AmAs (space group No. 166)
functional: SCAN+rVV10
remark: not the ground state
calculated E_gap: 0.00 eV

SnGeSTe (space group No. 6), uniaxially strained by +3% along [010], zero transverse strain
functional: r2SCAN0
calculated E_gap: 1.68 eV

CsKCu2C4 (space group No. 123), +1.5% (001) biaxial strain
functional: HSEsol
calculated E_gap: 3.04 eV

CrRhNi2 (space group F222), -1.2% biaxial strain in the (001) plane
functional: mBEEF
calculated E_gap: 0.00 eV